First-principles data

We ran r2SCAN on La₂ZnTi₂O₈ (P4̄m2) and found that its Vzz at the La nucleus is -12.5 ×10²¹ V/m², its EFG asymmetry parameter η at the La site is 0.31, its La quadrupolar coupling constant CQ (absolute value) is 62.2 MHz, its highest La NQR frequency is 13.2 MHz, its Vzz at the Zn nucleus is 7.75 ×10²¹ V/m² and its EFG asymmetry parameter η at the Zn site is 0.00.

We ran r²SCAN+rVV10 on samarium oxide bromide (SmOBr) (P4/nmm) and found that its Vzz at the O nucleus is 0.70 ×10²¹ V/m², its EFG asymmetry parameter η at the O site is 0.00, its O quadrupolar coupling constant CQ (absolute value) is 0.435 MHz, its highest O NQR frequency is 0.130 MHz, its Vzz at the Br nucleus is -6.22 ×10²¹ V/m² and its EFG asymmetry parameter η at the Br site is 0.00.

When VTeI (P21/m) is calculated with r²SCAN+rVV10, the Vzz at the V nucleus is 3.01 ×10²¹ V/m², the EFG asymmetry parameter η at the V site is 0.52, the V quadrupolar coupling constant CQ (absolute value) is 3.79 MHz, the highest V NQR frequency is 0.789 MHz, the Vzz at the Te nucleus is -11.6 ×10²¹ V/m² and the EFG asymmetry parameter η at the Te site is 0.01.

We ran r2SCAN on MnNp2N3 (Immm) and found that its Vzz at the Mn nucleus is -5.10 ×10²¹ V/m², its EFG asymmetry parameter η at the Mn site is 0.40, its Mn quadrupolar coupling constant CQ (absolute value) is 40.7 MHz and its highest Mn NQR frequency is 11.8 MHz.

When Ba₂CuPaS₅ (Cmc2₁) is calculated with r²SCAN+rVV10, the Vzz at the Cu nucleus is -4.19 ×10²¹ V/m², the EFG asymmetry parameter η at the Cu site is 0.87, the Cu quadrupolar coupling constant CQ (absolute value) is 22.3 MHz and the highest Cu NQR frequency is 12.5 MHz.

We ran r²SCAN+rVV10 on LiAlBr4 (I-4) and found that its Vzz at the Li nucleus is -0.007 ×10²¹ V/m², its EFG asymmetry parameter η at the Li site is 0.00, its Li quadrupolar coupling constant CQ (absolute value) is 0.0072 MHz, its highest Li NQR frequency is 0.0036 MHz, its Vzz at the Al nucleus is 0.084 ×10²¹ V/m² and its EFG asymmetry parameter η at the Al site is 0.00.

When La₄Ni₂InGe₄ (C2/m) is calculated with r2SCAN, the Vzz at the Ni nucleus is -1.70 ×10²¹ V/m², the EFG asymmetry parameter η at the Ni site is 0.47, the Ni quadrupolar coupling constant CQ (absolute value) is 6.65 MHz, the highest Ni NQR frequency is 3.45 MHz, the Vzz at the In nucleus is -11.1 ×10²¹ V/m² and the EFG asymmetry parameter η at the In site is 0.55.

We ran r²SCAN+rVV10 on C₃H₆N₁₀O (P2₁/c) and found that its Vzz at the O nucleus is -19.4 ×10²¹ V/m², its EFG asymmetry parameter η at the O site is 0.74, its O quadrupolar coupling constant CQ (absolute value) is 12.0 MHz and its highest O NQR frequency is 3.32 MHz.

We ran r2SCAN on La₂MgAu₄Sn₃ (P4̄m2) and found that its Vzz at the La nucleus is 5.43 ×10²¹ V/m², its EFG asymmetry parameter η at the La site is 0.87, its La quadrupolar coupling constant CQ (absolute value) is 27.0 MHz, its highest La NQR frequency is 5.32 MHz, its Vzz at the Mg nucleus is -0.50 ×10²¹ V/m² and its EFG asymmetry parameter η at the Mg site is 0.00.

When LaCu3Al2 (Cmcm) is calculated with r2SCAN, the Vzz at the La nucleus is -4.36 ×10²¹ V/m², the EFG asymmetry parameter η at the La site is 0.89, the La quadrupolar coupling constant CQ (absolute value) is 21.7 MHz, the highest La NQR frequency is 4.26 MHz, the Vzz at the Al nucleus is -0.71 ×10²¹ V/m² and the EFG asymmetry parameter η at the Al site is 0.52.

We ran r2SCAN on ScWMn (Imma) and found that its Vzz at the Mn nucleus is -3.93 ×10²¹ V/m², its EFG asymmetry parameter η at the Mn site is 0.11, its Mn quadrupolar coupling constant CQ (absolute value) is 31.4 MHz and its highest Mn NQR frequency is 9.39 MHz.

When Ba₂Au₇Ga₁₂ (P3̄) is calculated with r2SCAN, the Vzz at the Ba nucleus is -5.59 ×10²¹ V/m², the EFG asymmetry parameter η at the Ba site is 0.00, the Ba quadrupolar coupling constant CQ (absolute value) is 31.9 MHz and the highest Ba NQR frequency is 16.0 MHz.

When Zr₄SnSb₇ (Pm) is calculated with r2SCAN, the Vzz at the Sn nucleus is -26.8 ×10²¹ V/m² and the EFG asymmetry parameter η at the Sn site is 0.02.

When Rb₄Na₂BiSb (P6̄m2) is calculated with r²SCAN+rVV10, the Vzz at the Bi nucleus is 0.045 ×10²¹ V/m², the EFG asymmetry parameter η at the Bi site is 0.00, the Bi quadrupolar coupling constant CQ (absolute value) is 0.456 MHz, the highest Bi NQR frequency is 0.076 MHz, the Vzz at the Sb nucleus is -1.33 ×10²¹ V/m² and the EFG asymmetry parameter η at the Sb site is 0.00.

We ran r2SCAN on Y5MgGa4 (P4/mmm) and found that its Vzz at the Mg nucleus is 1.04 ×10²¹ V/m², its EFG asymmetry parameter η at the Mg site is 0.00, its Mg quadrupolar coupling constant CQ (absolute value) is 5.02 MHz and its highest Mg NQR frequency is 1.51 MHz.

When LiTlThTe3 (Cmcm) is calculated with r²SCAN+rVV10, the Vzz at the Th nucleus is -7.50 ×10²¹ V/m², the EFG asymmetry parameter η at the Th site is 0.88, the Th quadrupolar coupling constant CQ (absolute value) is 564 MHz and the highest Th NQR frequency is 152 MHz.